crystal	system	theory	remark	result
Ce-substituted Pca2₁ Hf0.5Zr0.5O2, 12.5% of cation sites	(111) film at +2% biaxial strain, one quasi-random Hf14Zr14Ce4O64 cell, lowest unconstrained path found for polarization reversal in 32 formula units	PBEsol	not checked against measurements	transition-state energy for polarization switching, relative to the initial polar state 14.0 meV per formula unit
Y-substituted polar orthorhombic HfO2 with Y on 6.25% of cation sites and 1.56% of the O sites vacant to compensate it	(111) film at 0% biaxial strain, one quasi-random Hf30Y2O63 cell, uniform polarization reversal with the polar and spacer layers swapping roles	r2SCAN+rVV10	not checked against measurements	transition-state energy for polarization switching, relative to the initial polar state 65.3 meV per formula unit; relative energy of the reversed state (initial state = 0, dopants not redistributed) 16.4 meV per formula unit; P_s = ΔP/2 along the c axis 49.2 μC/cm²; spontaneous polarization in the film thickness direction 28.6 μC/cm²
hexagonal wurtzite Al0.67Sc0.33N with 4.17% anion-site As doping	stress-free, one quasi-random Al32Sc16N46As2 cell, lowest unconstrained path found for polarization reversal in 48 formula units	r2SCAN	not checked against measurements	transition-state energy for polarization switching, relative to the initial polar state 58.9 meV per formula unit
Sr-substituted polar orthorhombic Hf0.5Zr0.5O2 with Sr on 3.12% of cation sites and 1.56% of the O sites vacant to compensate it	(001) film at -2% biaxial strain, one quasi-random Zr16Hf15SrO63 cell, uniform polarization reversal with the polar and spacer layers swapping roles	LDA	not checked against measurements	transition-state energy for polarization switching, relative to the initial polar state 57.1 meV per formula unit; relative energy of the reversed state (initial state = 0, dopants not redistributed) 28.0 meV per formula unit; P_s = ΔP/2 along the c axis 56.7 μC/cm²